Si substituting for Mo at the Σ9 (114)[1-10] symmetric tilt grain boundary in bcc Mo, one Si atom per 0.21 nm² of boundary, pulled along its normal at 0 K with the lateral lattice held, 36-site bicrystal 4.5 Å across at its narrowest with boundaries 14 Å apart by RPBE (remark: not checked against measurements; too small to tell from the scatter between runs) → change in ideal tensile strength (ITS) with respect to the undoped grain boundary -4.5 %
substitutionally Te-doped Σ5 (310)[001] symmetric tilt GB in fcc Cu, 0 K tensile test normal to the grain boundary with no lateral cell relaxation, one Te atom for every 0.20 nm² of boundary, 40-site bicrystal model measuring 3.6 Å in its narrowest direction with a boundary every 12 Å by DFT (PBEsol) (remark: not checked against measurements) → change in ideal tensile strength (ITS) with respect to the undoped grain boundary -33.0 %
interstitial O at the Σ7 (321)[-111] symmetric tilt grain boundary in bcc W, one O atom per 0.38 nm² of boundary, pulled along its normal at 0 K with the lateral lattice held, 60-site bicrystal 5.5 Å across at its narrowest with boundaries 13 Å apart by r2SCAN meta-GGA (remark: not checked against measurements) → change in ideal tensile strength (ITS) with respect to the undoped grain boundary -13.9 %
Tl substituting for Au at the Σ7 (321)[-111] symmetric tilt grain boundary in fcc Au, 0 K tensile test normal to the grain boundary with no lateral cell relaxation, one Tl atom for every 0.32 nm² of boundary, 44-site bicrystal model measuring 5.1 Å in its narrowest direction with a boundary every 12 Å by DFT (PBEsol) (remark: not checked against measurements; the boundary with Tl gave way in part first, so it may depend much on the loading steps) → change in ideal tensile strength (ITS) with respect to the undoped grain boundary -36.1 %